First-principles data

When aqueous Ti–N bond cleavage by H2O2 (O–O bond intact) in the TiF3-NH2 cluster model of an oxidized titanium nitride surface (with 3 extra explicit water molecules and 1 M etchant, route where the new group first attaches to the metal) is calculated with LC-ωPBE-D3(BJ)/SMD//B3LYP-D4 (remark: this method missed its lab check; the change with temperature is unreliable; the metal has fewer neighbors than in many solids, so may react far more easily than its film; the metal may hold too few waters; ωB97M-V's barriers on metals are below measured ones), the base-10 logarithm of the per-bond Eyring rate in s⁻¹ at 80 °C and an etchant concentration of 1 mol L⁻¹ is 6.3.
We ran r2SCAN-D4/SMD//B3LYP-D4 on the wet-etch step in which aqueous HF2⁻ breaks the Sc-N bond of the ScN cluster model ScF2(H2O)-NHSc(OH)2(H2O) (with 3 extra explicit water molecules and 1 M etchant, route where the new group first attaches to the metal) (remark: this method missed its lab check; the change with temperature is unreliable; the metal has fewer neighbors than in many solids, so may react far more easily than its film; the metal may hold too few waters; ωB97M-V's barriers on metals are below measured ones; forms with a further bridge, which can be much lower, were left out) and found that its base-10 logarithm of the per-bond Eyring rate in s⁻¹ at 80 °C and an etchant concentration of 1 mol L⁻¹ is 7.8.
We ran r2SCAN-D4/SMD//B3LYP-D4 on the wet-etch step in which aqueous OH⁻ breaks the Ge-O bond of the GeO cluster model Ge(OH)-OGeOH (3 additional explicit water molecules, 1 M etchant, associative mechanism) (remark: this method missed its lab check; the change with temperature is unreliable) and found that its base-10 logarithm of the per-bond Eyring rate in s⁻¹ at 80 °C and an etchant concentration of 1 mol L⁻¹ is 2.5.
When Si–Si hydrolysis of Si(SiH3)2F-SiH3 (silicon cluster model, aqueous, NH3-assisted) (3 additional explicit water molecules, 1 M etchant, associative mechanism) is calculated with LC-ωPBE-D3(BJ)/SMD//B3LYP-D4 (remark: this method missed its lab check; the change with temperature is unreliable), the base-10 logarithm of the per-bond Eyring rate in s⁻¹ at 80 °C and an etchant concentration of 1 mol L⁻¹ is 2.6.